At the PBEsol ΔSCF on r2SCAN+rVV10 geometries level, a surface Hf atom (bonded to 5 O and N, and to O of the adsorbate; 1.3 Å below the adsorbate-free surface's top heavy atom) beside reacted W(CO)6 (turned into C6H2NO6W (with NH2 from the slab, on Hf)) on aminated m-HfO2(001) with 3.8 bridging NH2/nm² and 3.8 bridging OH/nm² (coverage 0.95 per nm²) (remark: its lab check passed, but had no case like this; the surface is metastable, as it has a lower form; its calibration, in a metal, may not carry over; other products may be lower; less sure for a transition metal in a compound) shows a binding energy E_b of the hafnium 4f7/2 level with respect to the vacuum level of the surface without adsorbates (calibrated to one measured line) of 20.27 eV.